1. methylated amorphous SiO2 (a model of SiOCH), with 2.8 Si-CH3 and 1.4 OH per nm², thiophene adsorbed, 1.45 nm² cell, gas at 10 Pa: transition-state theory on optB88-vdW//r2SCAN+rVV10 (remark: not checked against measurements; one patch of a glass that a learned potential made; the slab may have a lower form) log10(equilibrium coverage) of the molecularly adsorbed species at 250 °C, as a fraction of sites and with reactions neglected -5.6
2. TiN (100), bare, MoCl5 adsorbed on a full inhibitor layer of butanethiol (bound by BuSH → C4H9S* + ½ H2; 5.6 per nm²), less one molecule per cell,, 1.78 nm² cell, gas at 10 Pa: transition-state theory on r2SCAN+rVV10 (remark: not checked against measurements; the adsorbed precursor is ionized, so this holds only at about one per cell; the reference layer relaxed to a lower form; with estimated vibrations) log10(equilibrium coverage) of the molecularly adsorbed species at 400 °C, as a fraction of sites and with reactions neglected -5.2